DFT results

| Formula | Space group | Method | Result |
|---|---|---|---|
| AlGaO3 | R3c | PET-OMAD-S (machine-learned potential) | elastic constant C44 108.7 GPa; Poisson's ratio (Hill average) 0.271; longitudinal speed of sound in a polycrystal 8.547 km/s; transverse speed of sound in a polycrystal 4.788 km/s; elastic Debye temperature 759.5 K |
| Pt3TeSOSe3 | Cm | rVV10 | energy of formation -0.3 eV per atom |